First-principles data

SiCl3N(CH3)2 adsorbed on Ru/Si-terminated CsCl-type RuSi(110) | detailed balance with unit sticking on r2SCAN+rVV10//rev-vdW-DF2 (remark: the same calculation in rev-vdW-DF2 missed its lab check on binding energies) | log10(kd/s⁻¹) for desorption at 200 °C: 8.5 | log10(kd/s⁻¹) for desorption at 300 °C: 9.9 | log10(kd/s⁻¹) for desorption at 400 °C: 11.0
SiCl3N(CH3)2/TiSi2(021) adsorption system (C49 phase, Si outermost layer, axes ordered a < c < b) | detailed balance with unit sticking on r2SCAN+rVV10//rev-vdW-DF2 (remark: the same calculation in rev-vdW-DF2 missed its lab check on binding energies) | log10(kd/s⁻¹) for desorption at 200 °C: 10.9 | log10(kd/s⁻¹) for desorption at 300 °C: 12.0 | log10(kd/s⁻¹) for desorption at 400 °C: 12.8
C6H6 on Si-terminated Mo3Si(110) | detailed balance with unit sticking on rev-vdW-DF2 (remark: this method missed its lab check on binding energies) | log10(kd/s⁻¹) for desorption at 200 °C: 10.2 | log10(kd/s⁻¹) for desorption at 300 °C: 11.0 | log10(kd/s⁻¹) for desorption at 400 °C: 11.5
cyclo[C(CH3)CH2CH2CH2CH2CH] surface species on molybdenum (110) | detailed balance with unit sticking on rev-vdW-DF2 (remark: this method missed its lab check on binding energies) | log10(kd/s⁻¹) for desorption at 200 °C: 1.7 | log10(kd/s⁻¹) for desorption at 300 °C: 4.6 | log10(kd/s⁻¹) for desorption at 400 °C: 6.7